How well do first-principles methods describe antifluorite Mg2Pb?

C44
- calculated, revPBE: 24.8 GPa
- calculated, DFT (PBE): 21.74 GPa
- calculated, vdW-DF-cx: 28.88 GPa
- calculated, r2SCAN+D3: 38.4 GPa
- calculated, vdW-DF2: 19.2 GPa
- calculated, PBE+D3: 29.4 GPa
- calculated, PET-OMat-S (machine-learned potential): 21.79 GPa
- calculated, BEEF-vdW: 26.4 GPa
- calculated, DFT-LDA: 28.67 GPa
- calculated, DFT (PBEsol): 25.04 GPa
- calculated, AM05: 27.22 GPa
- calculated, hybrid DFT (HSE06): 34.7 GPa
- calculated, DFT (r2SCAN): 33.1 GPa
- calculated, rev-vdW-DF2: 27.5 GPa
- expt.: 30.9 GPa

Electron mass
- calculated, DFT (r2SCAN): 0.25 m_e
- expt.: 0.04 m_e

Density
- calculated, r2SCAN+rVV10: 5.39 g/cm³
- calculated, DFT (r2SCAN): 5.34 g/cm³
- calculated, DFT (PBE): 5.138 g/cm³
- calculated, DFT (PBEsol): 5.338 g/cm³
- expt.: 5.1 g/cm³ (antifluorite)